DFT results

Compound; Space group; Method; NLO coefficient d_powder [pm/V]; Maximum SHG coefficient d for parallel pump and harmonic polarizations [pm/V]; Miller coefficient [pm/V]
trigonal CaBPO₅; #152; r2SCAN meta-GGA; 0.15; 0.22; 0.026
cinnabar-type HgSe; P3221; r2SCAN meta-GGA; 22.5; 32.6; 0.030
tetragonal Rb₃NbO₈; #121; r2SCAN meta-GGA; 0.67; 0.92; 0.144
orthorhombic ZnCd₂Se₃; #44; r2SCAN meta-GGA; 24.9; 36.3; 0.148